Simulation summary

When Sr2Ni3Pt6B6 in No. 191 is calculated with r2SCAN, the density is 10.94 g/cm^3, the E_hull (compound itself excluded from the hull) is 146 meV per atom, the cohesion energy is 5.63 eV per atom and the density of states at the Fermi level is 0.46 per eV per atom.

We ran r²SCAN+rVV10 on TcOF2 in No. 140 and found that its maximum atomic magnetic moment μ_max is 1.26 Bohr magnetons, its Js is 0.00 T and its min(E_non-FM) − EFM is -182 meV per magnetic atom.

We ran vdW-DF-cx on tellurobismuthite (Bi2Te3) and found that its formation energy is -0.21 eV per atom. Experimentally, it has a formation enthalpy of -77.4 kJ/mol (298 K).

We ran r²SCAN+rVV10 on KLaF4 in I41/amd and found that its density is 4.20 g/cm^3 and its cohesion energy is 5.48 eV per atom.

When AgAlS2 in No. 156 is calculated with r²SCAN+rVV10, the formation energy is -0.85 eV per atom.

When Ca2MoN3 in No. 12 is calculated with PBE, the theoretical E_gap is 0.87 eV.

When rock salt LaSb (compare: elements) is calculated with RPBE, the Eg (RPBE) is 0.00 eV. When it is measured, the band gap is 0 eV (NaCl type, a metal, no gap).

When HfBr2F2 in P4/mmm is calculated with r²SCAN+rVV10, the density is 4.19 g/cm^3, the E_hull (compound itself excluded from the hull) is 103 meV per atom and the cohesion energy is 5.03 eV per atom.

When GdNiSi2 in No. 63 is calculated with r²SCAN+rVV10, the net magnetization is 0.00 μ_B/atom.

We ran r2SCAN on CdPd2F6 in No. 141 and found that its maximum atomic magnetic moment μ_max is 1.33 Bohr magnetons, its Js is 0.00 T and its min(E_non-FM) − EFM is -146.3 meV per magnetic atom.

We ran r²SCAN+rVV10 on CsMnFeSe3 in No. 20 and found that its formation energy is -0.91 eV per atom.

When RbAcSn2O6 in No. 123 is calculated with r²SCANh, the formation energy is -2.37 eV per atom.